low-density a-InGaZnO$_{4}$ model with ρ = 5.24 g·cm⁻³, O atom (bonded to 1 In, 2 Ga and 1 Zn; 3.18 Å from the defect) at interstitial H (charge -1; as a hydroxyl; nearest metals Ga at 2.4 Å, Zn at 2.8 Å, In at 2.9 Å, Ga at 3.0 Å and Ga at 3.2 Å) by HSE06 on r2SCAN geometries (remark: such values missed their lab check; a learned potential made the glass; it may ionize in a larger cell; metals trap two of the electrons, and in HSE06 such forms are almost never as stable as charge +1; includes a lasting rearrangement of the glass) → ¹⁷O quadrupole coupling C_Q (eQV_zz/h) -1.78 MHz